compound	symmetry	functional	computed band gap E$_g$ [eV]
Mg5RhAg	P4/mmm	HSE	0.00